DFT results

bare Mo(110), surface Mo atom (bonded to 10 Mo, and to C and Co of the adsorbate; 0.1 Å above the adsorbate-free surface's top heavy atom; one of 2 alike) beside intact adsorbed CoCp2, coverage 0.89 per nm²; r2SCAN on r2SCAN+rVV10 geometries (remark: partly dissociated, with a bond stretched by over 18%); Bader charge on Mo in the ground state 0.18 e; Q_Bader of Mo (final state, incl. core-hole charge) -0.28 e; range of initial-state Mo 3d5/2 core-level shifts among like atoms (max − min) 0.22 eV